| formula | space group | case | theory | remark | result |
|---|---|---|---|---|---|
| cleavage of the Si–O bond by aqueous F⁻ in the Si(OSiH3)(OH)2-OSiH3 cluster model of SiO2 | - | 3 further explicit waters, etchant at 1 mol/L, associative path | LC-ωPBE-D3(BJ)/SMD//B3LYP-D4 | this method missed its lab check | complexation free energy at 25 °C (reactant complex minus separated reactants) 24.7 kJ mol⁻¹; free energy of the Si–F bond-forming transition state TS1 relative to the isolated reactants at 25 °C 47.0 kJ mol⁻¹; Gibbs free energy change for forming the intermediate adduct from the separated reactants at 25 °C 36.6 kJ mol⁻¹; free energy of the second transition state (Si–O bond breaking) relative to the isolated reactants at 25 °C 78.0 kJ mol⁻¹; product-complex free energy at 25 °C, referenced to the free reactants 43.5 kJ mol⁻¹ |
| interstitial N2 in amorphous In-Ga-O (In:Ga = 3:1) | - | at a site beside a void where it rests at charge 0 as an N2 molecule, with N bonded to In at 2.60 Å, and N bonded to In at 2.49 Å, Fermi level at the conduction band minimum, against N2 gas | HSE06 (relaxed in HSE06) | a learned potential made the glass; not checked against measurements; without dispersion; one site in one model | formation energy at charge 0 2.08 eV |
| gaseous AsH(NMe2) | - | name: (dimethylamido)hydridoarsenic | CCSD(T)//ωB97X-D3(BJ) | not checked against measurements | vertical ionization energy 6.78 eV; adiabatic IE 6.67 eV; E(neutral) − E(anion) with both at the neutral equilibrium geometry 0.41 eV; AEA 0.97 eV; vertical detachment energy (VDE) of the anion 1.25 eV |
| ZnO in the NaCl (B1) structure with 4.17% indium on the metal sites and compensating metal vacancies on 2.08% of them | - | stress-free, one quasi-random Zn45In2O48 cell | r2SCAN+rVV10 | - | effective coordination number of indium 6.0; mean bond length at In sites 2.160 Å; effective coordination number of zinc 6.0; mean bond length at Zn sites 2.128 Å; effective coordination number of oxygen 5.8; mean bond length at O sites 2.129 Å |
| F2 adsorbed on bare Ir(111) | - | coverage 0.98 per nm², reacted: split into 2 × F (on Ir), 1 F-F bond opened | r2SCAN+rVV10 | this method missed its lab check | reaction energy for chemisorption from the gas, with reaction at the surface (negative = exothermic) -5.16 eV |
| anatase TiO2 (112) (bulk I41/amd, free-standing slab, 6 cation layers) | - | with 4 H2O taken up on each face per 29 Å² cell | r2SCAN+rVV10 | not checked against measurements | ECN of cation layer 1 from each surface, averaged over the two sides 5.6; ECN of cation layer 2 from each surface, averaged over the two sides 5.9; ECN of cation layer 3 from each surface, averaged over the two sides 6.0 |
| InGaZnO4 in the amorphous phase | - | 24 Zn atoms, defect-free, quenched sample 8 | LAK on r2SCAN geometries | such values missed their lab check; a learned potential made the glass | mean abs(C_Q) of Zn-67 over all sites 24.5 MHz; average magnitude of C_Q(⁶⁷Zn) for the 19 Zn atoms bonded to 4 O 23.4 MHz; average magnitude of C_Q(⁶⁷Zn) for the 4 Zn atoms bonded to 5 O 22.2 MHz |
| cubic Cu (copper) | Fm-3m | step edge parallel to [011] between (100) terraces, unreconstructed, one layer high, from the vicinal (5 -1 1) surface with terraces 6.3 Å wide | r2SCAN+rVV10 on rescaled PBEsol geometries | this method missed its lab check | step energy per repeat unit along the edge 185 meV; step energy per unit length 73.4 meV/Å |
| methylated a-SiO2 (SiOCH model) with 2.8 Si-CH3 and 1.4 OH per nm² | - | bis(ethylcyclopentadienyl)ruthenium adsorbed, 1.45 nm² cell | ωB97M-V//r2SCAN+rVV10 | not checked against measurements; one patch of a glass that a learned potential made; the slab may have a lower form | adsorption energy for molecular (undissociated) adsorption, negative if favourable -0.90 eV |
| the Ru vacancy on Al-terminated CsCl-type RuAl(111) | - | ideal cut, lowest-energy termination | DFT (PBEsol) | the same calculation in r2SCAN missed its lab check on pure metals' adatoms; this ideal face wouldn't be stable in equilibrium; uses lower magnetic states in which it wasn't relaxed | migration barrier 2.21 eV |
| dissociation of adsorbed CH3OH into CH2OH* and H* on Si-terminated NbSi2(10-12) | - | - | harmonic transition-state theory on optB88-vdW//rev-vdW-DF2 | the same calculation in rev-vdW-DF2 missed its lab check on barriers | log10 of the rate constant of the forward reaction in s⁻¹ at 200 °C 0.0; log10 of the rate constant of the forward reaction in s⁻¹ at 300 °C 2.2; log10 of the rate constant of the forward reaction in s⁻¹ at 400 °C 3.7; log₁₀(k_−1/s⁻¹), reverse step, per site with θ = 1 for each reacting adsorbate, T = 300 °C -0.5; log10 of the reactive sticking probability at 300 °C -9.0 |
| antipolar orthorhombic (Pbca) ZrO2 with La on 6.25% of the cation sites, compensating vacancies on 1.56% of the O sites and uncompensated vacancies on 1.56% of the O sites | - | stress-free, one quasi-random Zr30La2O62 cell | DFT (PBEsol) | not checked against measurements | ΔE vs. Pca2_1 -7.0 meV per formula unit |
| NiSi2 | - | (132) surface, fluorite structure, unreconstructed, terrace ending in a whole Si-Ni-Si layer, vicinal to (111), third lowest-energy edge termination in PBEsol at midway chemical potentials, whose least coordinated atom is Ni with 4 neighbours, with 1 fewer Si atom per period than the crystal and its terraces would have | DFT (PBEsol) | not checked against measurements | surface energy γ (chemical potentials midway between the pure elements' limits) 1.55 J m⁻² |
| β-Si3N4(0001) with 6.0 NH2 and 6.0 NH per nm² | - | C atom (bonded to 3 H and C; one of 4 alike) of intact adsorbed Hf(OEt)4, coverage 0.67 per nm² | PBEsol ΔSCF on r2SCAN+rVV10 geometries | not checked against measurements | core-level C 1s binding-energy shift (relative to C bonded to 3 H and C in gaseous Hf(OEt)4) -1.17 eV |
| pristine Ru(0001) | - | reaction Hf(NMe2)4 → Hf(NMe2)3* + NMe2* (Hf(NMe2)4 = tetrakis(dimethylamido)hafnium) at a full inhibitor layer of acetylacetone (enol) (bound by Hacac → C5H7O2* + ½ H2; 2.5 per nm²), less one molecule per cell,, 1.57 nm² cell | optB88-vdW//r2SCAN+rVV10 | not checked against measurements; from a constrained structure, not a true saddle; the inhibitors move aside, over an unknown barrier | transition-state energy referenced to the reactants at infinite separation 0.69 eV; Ea from the adsorbed state 1.79 eV; inhibitor-induced shift in transition-state energy (inhibited minus uninhibited surface, each at its best site) 3.25 eV |
| rutile-type TiO2 with 1 Be on the Ti sublattice and 2 F on the O sublattice per 8-formula-unit cell | - | lowest arrangement found, stress-free, space group Cm, the ideal rutile cell's axes a ≤ b, single domain at 0 K and fixed strain | r2SCAN+rVV10 with PBEsol's Born charges and ε∞ | this method missed its lab check; the cell is polar, so this may be a frozen ferroelectric's response; undoped rutile TiO2 comes out much too soft | lowest eigenvalue of ε(0) 63.7; middle eigenvalue of the static dielectric tensor 84.8; max. principal static k-value 88.3 |
| an N vacancy near the interface of Al2O3 on GaN(0001) | - | 4.1 Å into the GaN from interface 1, the Ga face, (0001), of GaN against Al2O3, total charge +1, reaction: the N vacancy + H2 → 2 H on its cations | hybrid DFT (HSE06) | one path at one site in one model; the H2 is bound to the site; not checked against measurements | ETS − EIS 0.10 eV; reverse energy barrier 1.94 eV; reaction energy -1.84 eV |
| (Y_Zr, V_O) defect pair at the 180° domain wall parallel to (010) in the polar orthorhombic Pca2₁ phase of ZrO2 | - | with the tetragonal pattern kept and the polar layers in register, charge +1, defect at (0, 0, 0) and (-0.25, -0.25, -0.25) of the non-polar parent's cell, 3-fold O site, one defect per 54 Å² of wall, wall moving with oxygen staying in its cation tetrahedron | r2SCAN on r2SCAN+rVV10 geometries | not checked against measurements; the defect's form is only metastable; the wall slides freely from some places; only estimated from the clean wall's barrier; uncorrected for its images' field, which can attract the wall | overall activation energy for the domain wall to cross the defect, easier direction 1.168 eV; overall activation energy for the domain wall to cross the defect, harder direction 1.196 eV |
| orthorhombic YNiGa | Pnma | r2SCAN structure, axes b < a < c | r2SCAN with spin–orbit coupling | - | mean Fermi velocity vF 3.92 ×10⁵ m/s |
| scandium-doped wurtzite AlN (33.3% of cation sites) | - | (0001) film at -2% biaxial strain, one quasi-random Al32Sc16N48 cell | r2SCAN+rVV10 | this method missed its lab check | electromechanical coupling coefficient k_t² 10.8 % |
| orthorhombic Rh2Si | Pnma | (102) surface plane, outer planes as cut: Rh/Rh/Rh/Rh at depths of 0.0/0.1/0.3/0.7 Å, axes: 5.5 × 3.9 × 7.4 Å | r2SCAN+rVV10//rev-vdW-DF2 | not checked against measurements | surface energy γ (at mid-range chemical potentials) 2.83 J m⁻² |
| monoclinic (P21/c) Hf0.5Zr0.5O2 with Sn on 6.25% of the cation sites and uncompensated vacancies on 3.12% of the O sites | - | stress-free, one quasi-random Hf15Zr15Sn2O62 cell | DFT-LDA | not checked against measurements | shortest edge length of the pseudo-cubic unit cell 5.040 Å; intermediate pseudo-cubic cell parameter 5.160 Å; longest cell edge in the pseudocubic setting 5.230 Å |
| In solute at the Σ5(210)[001] STGB in bcc Mo | - | one solute atom per 0.89 nm² | DFT (PBEsol) | only its sign in r2SCAN was checked against measurements | Rice-Wang embrittlement energy per solute atom, signed negative for embrittlers and positive for cohesion enhancers, solute at its lowest-energy site on either fracture surface -1.85 eV |
| an isolated pair of neutral Na and Y atoms | - | lowest electronic state found, the interaction energy over the bare nuclei's repulsion | scalar-relativistic r2SCAN | not checked against measurements | screening function φ(1.1 Å) 0.0103; screening function φ(1.2 Å) 0.00786; screening function φ(1.3 Å) 0.00598; screening function φ(1.4 Å) 0.00453; screening function φ(1.5 Å) 0.00340; screening function φ(1.6 Å) 0.00253 |